First-principles data

Ti2NiAu (space group P4mm), -1.2% biaxial strain in the (100) plane; SCAN; density of states within about 0.2 eV of the Fermi energy 0.761 states/eV per atom; mean Fermi speed 2.877 10⁵ m/s
orthorhombic Sr2Pt2Cd (space group No. 71); DFT-LDA; density of states within about 0.2 eV of the Fermi energy 0.436 states/eV per atom
tetragonal Sn3Ge2Pb (space group No. 119); HSE06 hybrid DFT; density of states within about 0.2 eV of the Fermi energy 0.047 states/eV per atom
tetragonal V2Ru (space group No. 139); revTPSS; density of states within about 0.2 eV of the Fermi energy 0.717 states/eV per atom; mean Fermi speed 4.241 10⁵ m/s
ZrS (space group P4/nmm), +1.6% biaxial strain in the (110) plane, other dimensions held; rev-vdW-DF2; density of states within about 0.2 eV of the Fermi energy 0.711 states/eV per atom; strain energy E_s 9.268 meV/atom; average in-plane stress (tensile positive) 4.822 GPa
orthorhombic Ba2Zn4Bi3P (space group No. 21), (001) in-plane biaxial strain of +3%; r²SCAN+SOC (remark: doubtful); density of states within about 0.2 eV of the Fermi energy 0.247 states/eV per atom; strain energy E_s 12.11 meV/atom
orthorhombic Ti6TeSe3 (space group No. 38); MGGAC; density of states within about 0.2 eV of the Fermi energy 0.422 states/eV per atom
trigonal HfMoInN (space group No. 164); mBEEF; density of states within about 0.2 eV of the Fermi energy 0.660 states/eV per atom
tetragonal La2TiNbGe2 (space group No. 115); r2SCAN meta-GGA; density of states within about 0.2 eV of the Fermi energy 0.827 states/eV per atom
trigonal CaAu2AgZn2 (space group No. 164), (0001) in-plane biaxial strain of -3%; HSE06 hybrid DFT; density of states within about 0.2 eV of the Fermi energy 0.351 states/eV per atom; strain energy E_s 18.98 meV/atom; average in-plane stress (tensile positive) -4.065 GPa
tetragonal PtPdNi2Si2 (space group No. 99), ε_[001] = +0.8%, uniaxial; r2SCAN meta-GGA; density of states within about 0.2 eV of the Fermi energy 0.154 states/eV per atom; ħω_p (directional average) 3.653 eV; ω_p (basal plane) 3.829 eV; Drude ħω_p (c-axis component) 3.275 eV; direction-averaged ρλ 27.36 10⁻¹⁶ Ω m²; bulk resistivity × MFP, basal plane 24.84 10⁻¹⁶ Ω m²
PdAu2Sn4 (space group R-3m), +3% uniaxial strain along [0001]; r2SCAN meta-GGA; density of states within about 0.2 eV of the Fermi energy 0.390 states/eV per atom; strain energy E_s 4.105 meV/atom; stress along the uniaxial loading direction (positive for tension) 1.907 GPa